DFT results

C$_{10}$H$_{7}$ClN$_{4}$O$_{7}$ [P-1]; r²SCAN+rVV10; n(N 2p) per atom summed over filled states 2.7; nitrogen 2p band centre (filled states only, valence band top at zero) -5.65 eV; n(Cl 3p) per atom summed over filled states 5.0; chlorine 3p band centre (filled states only, valence band top at zero) -2.96 eV
Sc3Rh2 [P4/mmm]; r2SCAN; reflectivity at 450 nm 34 %; reflectivity at 550 nm 45 %; reflectivity at 633 nm 53 %; reflectivity at 650 nm 54 %